HfO₂-on-SiO₂ dielectric stack on the (001) surface of silicon, O atom (bonded to 2 Si at 1.65 to 1.66 Å with an angle of 145°; 1.7 Å from the defect's centre; 0.1 Å into the Si from the Si/SiO2 interface at the channel's upper face) at a Si dangling bond (backed by two Si and one O) (charge 0; spin moment 1 μB; 0.6 Å into the Si from the Si/SiO2 interface at the channel's upper face) in a stack | r2SCAN ΔSCF on HSE06 geometries (remark: atoms' shifts narrowly missed their lab check; one small model of the interface; the mean of any spin-split line; includes this model's interface dipole) | O 1s core-electron binding energy (CEBE) minus its mean inside the amorphous SiO₂ on the channel's top face without the defect -1.11 eV
surface reaction ZrCl₄* + AlI₂* → AlClI₂* + ZrCl₃* on an Al-terminated (110) slab of D0_23 ZrAl₃ | harmonic transition-state theory on optB88-vdW//rev-vdW-DF2 (remark: the same calculation in rev-vdW-DF2 missed its lab check on barriers; close to its periodic image, so may depend on the cell's size) | log10(kf/s⁻¹) at 200 °C, per site at unit coverages 1.7 | log10(kf/s⁻¹) at 300 °C, per site at unit coverages 3.7 | log10(kf/s⁻¹) at 400 °C, per site at unit coverages 5.2 | log10 of the reverse rate constant in s⁻¹ at 300 °C, per site at unit coverages 8.1
a single Bi adatom at a B step (with a triangular microfacet) of Pd(111) | GGA-PBEsol (remark: the same calculation in r2SCAN+rVV10 missed its lab check on barriers; the program warned about an electronic state) | diffusion barrier for hops on the terrace above the step 0.114 eV | diffusion barrier for hopping along the lower step edge 0.571 eV | activation energy for hopping down over the step edge, starting at the upper edge 0.868 eV | EES (hopping), descent saddle relative to terrace saddle 0.805 eV | push-out barrier for step descent, from the upper edge 0.194 eV | saddle-point energy for step descent by exchange relative to the terrace-diffusion saddle point 0.131 eV
hydroxylated monoclinic HfO2(001), with 7.6 bridging OH per nm², Cl atom (in Cl5Si2; bonded to Si; Cl-Si 2.04 Å; one of 2 alike) of the adsorbed product of the step O-H* + Si2Cl6 → O-Si(SiCl3)Cl2* + HCl (SiCl3 = trichlorosilyl), coverage 0.95 per nm² | HSE06 ΔSCF on r2SCAN+rVV10 geometries (remark: not checked against measurements; the product may have lower forms) | Cl 2p3/2 XPS chemical shift referenced to the Cl atom bonded to Si in the free Si₂Cl₆ molecule -1.87 eV
rhombohedral Bi₂Se₃ in R-3m, #166, B interstitial defect (Bᵢ) | HSE06 + a hydrogenic model with r2SCAN's band mass (remark: a lower state may be missing; spin-orbit coupling matters here, and is left out; this method missed its lab check) | charge-state transition level (+1/0) referenced to the VBM 0.84 eV | charge-state transition level (+1/0) under the CBM 0.00 eV
Ru(0001) (clean surface), C atom (bonded to 2 H and 2 C; one of 2 alike) of intact adsorbed (benzene)(1,3-cyclohexadiene)ruthenium, adsorbate coverage of 0.99 per nm² | PBEsol ΔSCF on r2SCAN+rVV10 geometries (remark: not checked against measurements; partly dissociated, with a bond stretched by over 18%; the hole is probably overscreened in this small cell; a charge-transfer final state, so the main line may lie higher) | core-level C 1s binding-energy shift (relative to C bonded to 2 H and 2 C in gaseous Ru(C6H6)(chd), after adding the adsorbate-free surface's work function) 0.33 eV
A-La₂O₃, O–Si defect pair (Oᵢ–Si_{La}), charge +2, spin 1/2, about Cs symmetry, nucleus: La with 7 O at 2.33 to 2.69 Å, 3.55 Å from the atom with the most spin | PBEsol on HSE06 geometries (remark: the isotropic part lacks core polarization) | isotropic part of the ¹³⁹La hyperfine tensor 16.7 MHz | ¹³⁹La dipolar hyperfine term A_dip (A∥ = A_iso + 2A_dip) 13.4 MHz
monoclinic Al₇BN₈ in Cm, #8, Re at the B position (Re_{B}), ordered phase of the alloy | DD-RSH-CAM | Re–N nearest-neighbour bond length for charge +1 1.93 Å | displacement of Re from the lattice site in charge state +1 0.36 Å | Re–N nearest-neighbour bond length for charge 0 2.02 Å | displacement of Re from the lattice site in charge state 0 0.42 Å | Re–N nearest-neighbour bond length for charge -1 2.11 Å | displacement of Re from the lattice site in charge state -1 0.39 Å
a bilayer of GaSe-type GaInS2 (S-Ga-In-S from the bottom) on GaSe-type GaInS2 (S-In-Ga-S from the bottom) sliding from AbbA BccB to AbbA CaaC stacking, sites lettered from the bottom, anions in capitals | r2SCAN+rVV10 (remark: not checked against measurements; the shear stress is rough) | max. interlayer shear stress 341 MPa
Si(110), with one H on each top Si atom, ordered monolayer of the alkyne C6H10 (Si-H* + R-C≡CH → Si-CH=CHR*, R = butyl), 3.19 molecules per nm², 2 per cell | rev-vdW-DF2 (remark: this kind of calculation missed its lab check; such changes were mostly too negative) | coating-induced work function change Δφ from the vacuum level shift under flat-band conditions -0.75 eV
formation of CH₃* and OH* from CH₃OH* on molybdenum (321) precovered with N(CH₃)₂ at an areal density of 3.6 × 10¹⁴ cm⁻², 1.11 nm² of surface per periodic cell | rev-vdW-DF2 (remark: this method missed its lab check on clean surfaces' barriers) | activation energy from the adsorbed reactant 0.72 eV | reverse activation barrier from the separately adsorbed products 2.90 eV | transition-state energy relative to the gas-phase reactant 0.36 eV | coverage-induced shift of the transition-state energy from its clean-surface value, both relative to the gas phase 0.61 eV
wurtzite ZnO in P63mc, Ag on Zn's site next to interstitial Li, charge 0, Cs symmetry | RPBE at r2SCAN's lattice | mean separation of the defect's lithium atom from 2 neighbouring oxygen atoms 1.828 Å
amorphous In-Ga-Zn oxide (In:Ga:Zn = 1:2:1), Ga atom (bonded to 4 O; 3.59 Å from the defect) at an O vacancy holding two H (charge 0; as two H on metals; the missing O was bonded to 1 In, 1 Ga and 1 Zn; nearest metals Zn at 1.8 Å, Ga at 2.1 Å, In at 2.6 Å, Ga at 3.1 Å and Ga at 3.2 Å) | HSE06 on r2SCAN geometries (remark: such values missed their lab check; a learned potential made the glass; the sign means little, as η is near 1) | C_Q (e²qQ/h) of ⁷¹Ga 11.7 MHz
amorphous Al₂O₃ on an amorphous InGaZnO₄ substrate, O atom (bonded to 3 Al at 1.77 to 1.88 Å; 4.1 Å from the defect's centre; 3.7 Å into the amorphous Al2O3 from the interface) at an O vacancy with added 2 F (charge 0; 2.4 Å into the amorphous Al2O3 from the interface) in a stack | r2SCAN ΔSCF on HSE06 geometries (remark: atoms' shifts narrowly missed their lab check; one small model of the interface) | O 1s chemical shift from the average binding energy in the bulk-like region of the amorphous Al₂O₃ in the absence of the defect 0.52 eV
cubic rocksalt (B1) ZnS with 25% magnesium substitution on the cation sublattice, zero pressure, one Zn₃₆Mg₁₂S₄₈ SQS | r2SCAN+rVV10 (remark: this method missed its lab check) | relative energy with respect to the wurtzite phase 388.1 meV per formula unit
O interstitial in amorphous In₂O₃, at a site where it rests at charge 0 as a peroxide ion, with O bonded to In at 2.20 Å, In at 2.49 Å, In at 2.58 Å, In at 2.65 Å, and O bonded to In at 2.21 Å, In at 2.27 Å, In at 2.31 Å, Fermi level at the conduction band minimum, against ½O2 | r²SCAN (remark: a learned potential made the glass; not checked against measurements, and a related check on crystals missed; one site in one model) | energy of formation for charge state -2 -0.13 eV
Si(OEt)4 adsorbed on θ-TaN(0001), with a full layer of NH in the places of the next N, non-dissociative adsorption, θ = 1.12 nm⁻² | vdW-DF2 (remark: not checked against measurements; an idealized termination) | adsorption energy (negative if bound) -0.87 eV
2H-AlN, Pd at the Al position (Pd_{Al}), direction-averaged, q = -3, n_def = 1e20 cm⁻³, carrier-phonon scattering not included | PBEsol (partly with r2SCAN force constants) + T-matrix and Boltzmann transport (remark: the same calculation in r2SCAN missed its lab check on dopants that give free carriers; the defect's scattering is probably a little low; from a small supercell, whose images affect the defect strongly; rough, as an atom is too loosely held to be harmonic) | reduction in lattice thermal conductivity at room temperature 69 % | thermal resistivity increment ΔW (300 K) 7.1 m K/kW
cubic BN in F-43m, #216, Au at the B position (Au_{B}) | HSE | Au–N nearest-neighbour bond length for charge -2 1.96 Å | displacement of Au from the lattice site in charge state -2 0.01 Å
non-crystalline In-Zn oxide of metal composition In:Zn = 1:3, O atom (neighbours Zn at 1.99 Å (which has 4 O), Zn at 2.00 Å (4 O), Zn at 2.06 Å (4 O), In at 2.20 Å (4 O); 2.74 Å from the defect) at an O vacancy (charge +2; the missing O was bonded to 1 In and 3 Zn; nearest metals Zn at 2.3 Å, Zn at 2.3 Å, Zn at 2.5 Å, In at 2.5 Å and Zn at 3.1 Å), smeared by 1 eV, energy axis anchored to the peak position measured for ZnO | r2SCAN with a full core hole (remark: not checked against measurements; a learned potential made the glass; includes a lasting rearrangement of the glass) | O K-edge absorption cross section at the 1st of 3 peaks 1.09 Mb | oxygen K-edge photoabsorption cross section at peak 2 of 3 0.75 Mb | O K-edge XANES peak cross-section (peak 3 of 3) 0.61 Mb
a single Mg adatom on Au(100) | r2SCAN+rVV10 | distance to the closest Au atom at the energetically most favorable site 2.63 Å | Δz from the clean surface's topmost atom, at the most stable binding site 1.57 Å | atoms-in-molecules (AIM) charge at the lowest-energy site 1.45 e | adatom local spin magnetic moment, magnitude, by Hirshfeld analysis at the energetically most favourable site 0.00 μB
a 6-atom Nb cluster on bare α-Al2O3(0001), unreacted with the surface | r2SCAN+rVV10 (remark: this method missed its lab check; the flat form isn't level) | ΔE(upright or heaped − flat-lying) -0.22 eV
cubic Rh in Fm-3m, #225, Hf randomly substituted for Rh, 12.0 defects per 100 lattice sites | r2SCAN on PBEsol geometries | approximate relative contribution of rhodium to the PDOS at EF 97 % | approximate relative contribution of hafnium to the PDOS at EF 3 %
oxygen-doped AlSb (F-43m) with a dopant concentration of 5.4×10²⁰ atoms/cm³ (3.12% of the antimony replaced), neutral dopants in periodic images, cell of undoped host at r2SCAN+rVV10, 3m, no SOC | TASK on r2SCAN geometries (remark: not checked against measurements) | position of the L conduction-band minimum relative to Ec before doping 0.373 eV | doping-induced change in the conduction valley offset EL − Ec 0.056 eV | position of the Γ conduction-band minimum relative to Ec before doping 0.956 eV
a single Na adatom on bare MgO(100) | transition-state theory on rev-vdW-DF2 with r2SCAN+rVV10's prefactor (remark: the same calculation in r2SCAN+rVV10 missed its lab check on barriers) | hopping rate per path in the easiest direction at 25 °C 5.7e+10 s⁻¹ | hopping rate per path in the easiest direction at 100 °C 1.4e+11 s⁻¹
cubic TaC in Fm-3m, #225, suspended (100)-oriented film, 0.22 nm in thickness,, 1 monolayer | RPBE on rescaled r2SCAN geometries (remark: this method missed its lab check on elements' work functions) | work function 4.45 eV
Si vacancy near the SiO₂/relaxed Si₀.₅Ge₀.₅(001) interface, 1.8 Å into the Si0.5Ge0.5 from interface 2, at a site bonded to 1 Ge + 1 O + 2 Si | HSE (remark: one site in one model) | total spin moment in charge state 0 0.00 μB | minimum cross-vacancy O-Si distance, q = 0 1.69 Å
W(110) slab with a p(2×1) array of O adatoms in threefold-coordinated hollows (½ monolayer), C atom (in C2H5; bonded to 2 H and C, and to 2 W of the surface) of the adsorbed product of the step ZnEt2 → ZnEt* + Et*, adsorbate coverage of 0.88 per nm² | RPBE ΔSCF on r2SCAN+rVV10 geometries (remark: not checked against measurements; the product may have lower forms) | C 1s core-level shift vs. C bonded to 3 H and C in gaseous DEZ (adsorbate-free surface work function added) -1.67 eV
O vacancy holding one H in amorphous Sn-Zn oxide (Sn:Zn = 1:1), sample of 12 electron-trapping sites, Fermi energy at the conduction band edge | HSE (remark: a learned potential made the glass; not checked against measurements) | fraction of sites with stable charge state +1 83 % | fraction of sites with stable charge state -1 17 %
gaseous BMe2(tBu), name: (tert-butyl)dimethylborane | G0W0@ωB97X-D3(BJ)//ωB97X-D3(BJ) | electron binding energy of occupied level 1, numbered downward from the highest with degenerate levels taken together 10.1 eV | electron binding energy of occupied level 2, numbered downward from the highest with degenerate levels taken together 10.8 eV | electron binding energy of occupied level 3, numbered downward from the highest with degenerate levels taken together 11.7 eV | electron binding energy of occupied level 4, numbered downward from the highest with degenerate levels taken together 12.0 eV | electron binding energy of occupied level 5, numbered downward from the highest with degenerate levels taken together 13.1 eV | electron binding energy of occupied level 6, numbered downward from the highest with degenerate levels taken together 13.5 eV
the reaction Al(CH3)3F* → Al(CH3)3* + F* on Al/Ru-terminated RuAl(110) | optB88-vdW//rev-vdW-DF2 (remark: this method puts whole depositions too far uphill; a bond is so stretched that an adsorbate may be little more than its pieces) | surface reaction energy ΔE, each adsorbate in its own cell -0.12 eV
zinc-blende InP in F-43m, #216, vacancy–Se defect pair (Va_{In}–Se_{P}), most favourable atomic arrangement for each defect charge | HSE (remark: the spin is unsure) | relaxation volume of the defect with charge 0 -2.7 Å3 | (dE_f/dε_∥)_min over orientations, (001) biaxial strain, tension positive, q = 0 -4 meV/% | largest (most positive or least negative) strain derivative of the formation energy among defect orientations, (001) biaxial tension, q = 0 18 meV/% | strain derivative of the defect formation energy for uniaxial stress along [110] (tensile strain positive), charge state 0, minimum over defect orientations -16 meV/% | highest slope of formation energy vs. tensile strain among defect orientations, uniaxial stress along [110], charge 0 16 meV/%